First-principles data

Compound & Symmetry & Case & Theory & Remark & γ_surf [J m-2] \\
\hline
In2GaAlAs3P & Cm & (010) surface, 10.3 Å film & r2SCAN+D3(BJ) & doubtful: it includes the strain energy of another functional's geometry & 0.84 \\
Ag3In & P-6m2 & (11-20) surface, 4.6 Å film & PET-MAD-S 1.6 (machine-learned potential) & - & 0.82 \\
Mo2CSi & Pmn21 & (100) surface, 6.0 Å film & r²SCAN & - & 2.59 \\
rhombohedral ordered PbSe0.2Te0.8 & No. 166 & (11-20) slab, 4.5 Å film & r2SCAN+rVV10 & doubtful: it includes the strain energy of another functional's geometry & 0.35 \\